Computed values

Compound; Symmetry; Case; Method; Remark; Result
orthorhombic Ru5Si3; Pbam; isolated Mn solute atom; r2SCAN; -; "E_sol(Mn) -0.50 eV; enthalpy of solution of Mn at saturation 0.53 eV; Mn impurity relaxation volume Ω_rel 0.1 Å^3"
monoclinic Lu7Y8VO16(O2)8; Cm; (010) face; r2SCAN; -; γ_surf 1.35 J/m²
tetragonal Ta4BeAl; P4/mcc; -; r2SCAN+rVV10; -; V/N 15.8 Å³ per atom
perovskite YScO3; -; -; r2SCAN; -; heat of formation -3.85 eV atom⁻¹
orthorhombic SnGe7O16; Pmmm; -; HSE06; -; computed bandgap 3.54 eV
rhombohedral Rh3TlSnS2; R-3m; (0001) face; r2SCAN+rVV10; -; work function 4.78 eV
NbGaGe; Fdd2; (110) surface; RPBE; on (110), next to Ga and Nb; "RPBE activation energy for N2 dissociation from the gas phase 0.61 eV; RPBE activation energy for N2* dissociation 1.03 eV; N2 dissociation TS energy (RPBE) 0.61 eV"
Ag16BiMg7O32; I-4; -; PBEsol; -; "density 6.73 g cm⁻³; E_hull (compound itself excluded from the hull) 58 meV atom⁻¹; density of states at the Fermi level 0.15 per eV per atom"